Crystal, Symmetry, System, Theory, Remark, Result
vacuum-separated HfO2 (011) slab containing 8 cation planes and constructed from the non-centrosymmetric orthorhombic structure (space group Pca2_1), -, "[001] polar axis, 1×2 in-plane supercell, 1 extra O²⁻ on the positive surface and 1 missing from the negative surface per 74 Å²", r2SCAN+rVV10, not checked against measurements, interlayer spacing between cation layers 1 and 2 (numbered from the positively polarized surface) 1.478 angstrom; interlayer spacing between cation layers 2 and 3 (numbered from the positively polarized surface) 1.868 angstrom; interlayer spacing between cation layers 3 and 4 (numbered from the positively polarized surface) 1.725 angstrom; interlayer spacing between cation layers 4 and 5 (numbered from the positively polarized surface) 1.801 angstrom; interlayer spacing between cation layers 5 and 6 (numbered from the positively polarized surface) 1.743 angstrom; interlayer spacing between cation layers 6 and 7 (numbered from the positively polarized surface) 1.869 angstrom
Ti2InN MAX phase, -, r2SCAN-optimized geometry, r2SCAN + Boltzmann transport with a constant relaxation time, this method missed its lab check on Hall coefficients for a constant mean free path, "ordinary Hall effect (OHE) coefficient in a weak a-axis magnetic field at 295 K (negative for electrons) -8.81 ×10⁻¹⁰ m³/C; low-field ordinary Hall coefficient RH at 295 K for B ∥ c -7.83 ×10⁻¹⁰ m³/C; ordinary ⟨RH⟩ (295 K, B → 0, orientation average) -8.49 ×10⁻¹⁰ m³/C"
single Mo adatom on a pseudomorphic Nb overlayer two atomic layers thick on Mo(110), -, -, DFT-PBEsol, not checked against measurements; the added element's arrangement is assumed, minimum activation energy for surface diffusion by hopping 0.297 eV
Al, Fm-3m, "N migration by the interstitial mechanism, path: the lowest for long-range travel", DFT-PBEsol, -, Em 0.90 eV
4-layer stack of BN in Ab Bc Cb Ac stacking, -, "stacking listed bottom to top, anions in uppercase", DFT (LDA), not checked against measurements; the LDA lacks long-range dispersion, interlayer binding energy per interface 10.17 meV/Å^2
Si–H bond breaking by F⁻ attack on Si(GeH3)F2-H in water (cluster model for SiGe), -, "associative pathway, 3 additional explicit waters, etchant concentration 1 mol/L", DLPNO-CCSD(T)/CBS//B3LYP-D4 plus ωB97M-V/SMD solvation, this method missed its lab check, "Gibbs energy of the fourth transition state relative to the separated reactants (Si-H breaks and 3 H transfers, 25 °C) 83.7 kJ/mol; Gibbs free energy of the product complex relative to the separated reactants at 25 °C -102.7 kJ/mol"
LuPt2B, P6222, r2SCAN structure, HSE06 + Boltzmann transport with a constant mean free path, the same calculation in r2SCAN missed its lab check; the mean Hall coefficient's sign depends on the scattering that is assumed, "ordinary Hall effect (OHE) coefficient in a weak a-axis magnetic field at 295 K (negative for electrons) 23.4 ×10⁻¹⁰ m³/C; low-field ordinary Hall coefficient RH at 295 K for B ∥ c 29.9 ×10⁻¹⁰ m³/C; ordinary ⟨RH⟩ (295 K, B → 0, orientation average) 25.6 ×10⁻¹⁰ m³/C"
the gas-phase dissociation NiCl2(cod) → NiCl2 + cod, -, "cod: 1,5-cyclooctadiene", B2GP-PLYP-D3(BJ)//ωB97X-D3(BJ), not checked against measurements, BDE at 0 K 1.30 eV
interstitially incorporated Li in amorphous ZrO2, -, "charge q = +1, EF − E_VBM = Eg/2, mean of the per-cell minimum-energy sites", r2SCAN+rVV10 on r2SCAN geometries, not checked against measurements; a learned potential made the glass, solution energy referenced to bulk Li -2.91 eV; dissolution energy with respect to a free Li atom -4.53 eV
rutile SnO2, -, "missing tin atom, charge -3, spin 1/2, about C1 symmetry, nucleus: Sn with 6 O at 2.01 to 2.08 Å, 2.06 Å from the atom with the most spin", DD-PBE0 on HSE06 geometries, the isotropic part lacks core polarization, ¹¹⁹Sn isotropic hyperfine parameter 242 MHz; ¹¹⁹Sn dipolar hyperfine coupling T (A∥ = a_iso + 2T) 5.27 MHz
am-Ga2O3, -, "O atom (bonded to 3 Ga; 3.06 Å from the defect) at interstitial H (charge -1; as a hydroxyl; nearest metals Ga at 2.4 Å, Ga at 2.4 Å, Ga at 2.8 Å, Ga at 3.2 Å and Ga at 3.4 Å)", HSE06 on r2SCAN geometries, "such values missed their lab check; a learned potential made the glass; metals trap two of the electrons, and in HSE06 such forms are almost never as stable as charge +1; includes a lasting rearrangement of the glass", C_Q (e²qQ/h) of ¹⁷O 6.42 MHz
amorphous InGaZnO4 with 6.9 OH per nm², -, "O atom (in AlClHO; bonded to H and Al, and to Zn of the surface) of the adsorbed product of the step O-AlMeCl* + H2O → O-AlCl(OH)* + CH4 (earlier: AlMe2Cl monomer binds at O-H and loses Me as CH4), coverage 0.86 per nm²", PBEsol ΔSCF on r2SCAN+rVV10 geometries, "not checked against measurements; one small patch, and a learned potential made the glass; the surface is metastable, as it has a lower form; the product may have lower forms", O 1s core-level shift with respect to O bound to 2 H atoms in gaseous H2O -2.75 eV
gas-phase reaction SiH2ClBr⁻ → SiH2Br + Cl⁻, -, -, ωB97M-V//ωB97X-D3(BJ), not checked against measurements, ΔE of dissociation at 0 K 1.61 eV
polar Pca2_1 Hf0.5Zr0.5O2(001) slab between the (110) faces of two tungsten electrodes shorted together, -, "8 cation planes thick, ordered alloy, bcc W strained to fit the film, abrupt single-domain model, polarization counted from cubic fluorite, polarized from bottom to top, with one O moved from the film's outermost layer into the electrode at the bottom interface, one per 79 Å², neutral cell, planes counted from the interface that the polarization points away from", r2SCAN+rVV10, not checked against measurements; the moved atom left the layer that it was put in, layer-averaged cation Bader charge (cation layer 7) 2.66 e; layer-averaged cation Bader charge (cation layer 8) 2.28 e
isolated slab with 3 metal-atom layers built from bulk P21/c ZrO2 in the (111) orientation, -, H2O coverage of 4 per 49 Å² on each side, one-shot HSE06 on r2SCAN+rVV10 orbitals and geometries, not checked against measurements; sensitive to the arrangement of H; the k-mesh can miss a band edge, ionisation energy (mean of both faces) 7.16 eV; electron affinity averaged over both surfaces 1.42 eV; calculated electronic band gap (counting any surface states) 5.74 eV
aqueous species In(C6H5O2)(H2O)5²⁺, -, "octahedral, singlet, ligand bound by 1 phenolic O, protonated at phenolic O; ligand, in any protonation state: catecholate", B3LYP-D4/C-PCM with no outer waters, -, bond length from In to the ligand's phenolic O 2.070 Å; min. In–water bond length 2.216 angstrom; longest In–OH2 bond length 2.241 angstrom
NaCl-type ZrAs, -, r2SCAN-optimized geometry, r2SCAN + Boltzmann transport with a constant mean free path, not checked against measurements; the lattice has imaginary phonons at 295 K in one or more functionals, "three-axis-averaged transverse orbital Δρ/ρ(0) at Bℓ = 100 T nm (ℓ the mean free path) 0.42 %; three-axis-averaged transverse orbital Δρ/ρ(0) at Bℓ = 1000 T nm (ℓ the mean free path) 12 %; longitudinal orbital magnetoresistance Δρ/ρ at Bℓ = 100 T nm, averaged over three axes 0.14 %; longitudinal orbital magnetoresistance Δρ/ρ at Bℓ = 1000 T nm, averaged over three axes 2.9 %"
a-InGaZnO (In:Ga:Zn = 2:1:2), -, "O atom (of a hydroxyl; neighbours In at 2.21 Å (which has 5 O), In at 2.25 Å (6 O); H at 0.968 Å; 0.97 Å from the defect) at interstitial H (charge -1; as a hydroxyl; nearest metals In at 2.6 Å, In at 2.6 Å, Zn at 2.7 Å, Zn at 2.8 Å and Zn at 3.0 Å)", LAK on r2SCAN geometries, "such values missed their lab check; a learned potential made the glass; it may ionize in a larger cell; metals trap two of the electrons, and in HSE06 such forms are almost never as stable as charge +1; includes a lasting rearrangement of the glass", C_Q (e²qQ/h) of ¹⁷O -7.08 MHz; electric-field-gradient (EFG) asymmetry η 0.09
"O-precovered Ru(0001) (0.25 ML, hcp sites, 2×2)", -, "surface Ru atom (bonded to 9 Ru, and to O of the adsorbate; 1.2 Å below the adsorbate-free surface's top heavy atom) beside intact adsorbed tBuCOOH, adsorbate coverage of 0.99 per nm²", r2SCAN+rVV10, -, d_min(Ru–Ru) 2.57 angstrom; maximum Ru–Ru bond length 2.72 angstrom; bond length between surface Ru and adsorbate O 2.11 angstrom
bare Cu(111), -, "reaction [C6H5N]H* + RuO4 → [C6H5N]ORuO2(OH)* at a full inhibitor layer of aniline (bound by aniline → C6H6N* + ½ H2; 5.4 per nm²), less one molecule per cell,, 1.48 nm² cell, gas at 10 Pa", transition-state theory on r2SCAN+rVV10, "not checked against measurements; the adsorbed precursor is ionized, so this holds only at about one per cell; with estimated vibrations", "log10 of the net rate per site in s⁻¹ at 150 °C, ignoring competing reactions -3.3; log10 of the net rate per site in s⁻¹ at 250 °C, ignoring competing reactions -2.5; log10 of the net rate per site in s⁻¹ at 350 °C, ignoring competing reactions -2.0"
amorphous TiO2 with 4.1 OH per nm², -, "reaction O-H* + Hf(NMe2)4 → O-Hf(NMe2)3* + HNMe2 (Hf(NMe2)4 = tetrakis(dimethylamido)hafnium) at a full inhibitor layer of aniline (bound by aniline + OH* → C6H6N* + H2O; 2.7 per nm²), 1.46 nm² cell, gas at 10 Pa", transition-state theory on optB88-vdW//r2SCAN+rVV10, not checked against measurements; one patch of a glass that a learned potential made; with estimated vibrations, Arrhenius Ea of the reaction from the adsorbed state at 250 °C 1.06 eV; log10 of the rate constant from the adsorbed state in s⁻¹ at 250 °C 2.9; log10 of the reaction probability at 250 °C 0.0
isolated system of one neutral niobium atom and one neutral mercury atom, -, "lowest electronic state found, relative to the separated-atom limit", scalar-relativistic PBE0, not checked against measurements, interaction energy at a separation of 1.4 Å 49.70 eV; interaction energy at a separation of 1.5 Å 33.55 eV; interaction energy at a separation of 1.6 Å 22.71 eV; interaction energy at a separation of 1.8 Å 10.28 eV; interaction energy at a separation of 2 Å 4.382 eV; interaction energy at a separation of 2.2 Å 1.605 eV
"one Ni atom on free-standing pristine monolayer h-BN, at 4% biaxial tension", -, -, rev-vdW-DF2 on r2SCAN+rVV10 geometries, not checked against measurements, out-of-plane migration barrier through the layer from the landing site 3.87 eV
gas-phase dissociative electron attachment e⁻ + HfCp(NH2)2 → Hf(NH2)2⁻ + Cp, -, -, r2SCAN-D4//ωB97X-D3(BJ), not checked against measurements, 0 K thermochemical threshold energy 4.16 eV
3C-SiC, -, phosphorus in an interstitial position, DFT-HSE06, -, "d_min(P–C), q = +2 1.75 angstrom; d_min(P–C), q = +1 1.74 angstrom; d_min(P–C), q = 0 1.74 angstrom"
oxygen-deficient Al-doped rutile TiO2 (2 Ti-site Al and 1 O vacancy in 16 f.u.), -, "lowest-energy config. found, (100) film, ε_biaxial = -1%, SG Cm", DD-PBE0 on r2SCAN+rVV10 geometries, not checked against measurements; the rutile cell can't hold a distortion that may lower it, calculated electronic band gap 3.33 eV
gas-phase ion-pair formation e⁻ + ZrCp2Cl → ZrCp2⁺ + Cl⁻ + e⁻, -, -, ωB97M-V//ωB97X-D3(BJ), not checked against measurements, 0 K thermochemical threshold energy 6.89 eV
isolated system of one neutral nickel atom and one neutral xenon atom, -, "energies in the center-of-mass system, collision at zero impact parameter, lowest state found", scalar-relativistic Hartree-Fock, not checked against measurements, internuclear separation at closest approach for E = 1000 eV 0.634 angstrom; internuclear separation at closest approach for E = 3000 eV 0.4549 angstrom
diamond cubic Si, Fd-3m, "diffusion of silicon-site antimony via silicon vacancies, path: the lowest for long-range travel, charge -1", DFT-r2SCAN, -, Em 1.25 eV
H2S adsorbed on single-layer WSe2 without a substrate, -, "molecular adsorption, coverage 0.66 nm⁻²", RPBE-D3//r2SCAN+rVV10, not checked against measurements, adsorption energy E_ads (negative = exothermic) -0.20 eV
GaN(0001) with co-adsorbed H on surrounding sites, -, "reaction H2(g) + C2H5* → H* + C2H6(g) (exchange with a surface group; the molecule's H atom bonds to the surface group's C atom, and the rest of the molecule stays on the surface) at a surface Ga atom, 0.75 ML H coverage, H on an adjacent Ga, 1.05 nm² surface cell", r2SCAN+rVV10, not checked against measurements, "reactant adsorption energy (negative if bound) -0.24 eV; ΔE_rxn from the separated reactants to the separated products -0.07 eV; product-complex energy relative to the separated reactants (products adsorbed, not yet desorbed) -0.53 eV; energy cost of desorbing the gaseous product from the surface 0.46 eV"
perovskite SrTiO3, -, "stress-free, space group Cc", r2SCAN+rVV10, not checked against measurements, shortest pseudocubic lattice constant 3.894 Å; middle pseudocubic lattice constant 3.899 Å; longest pseudocubic lattice constant 3.899 Å; V/f.u. 59.20 Å^3; max. displacement from ideal site 0.13 angstrom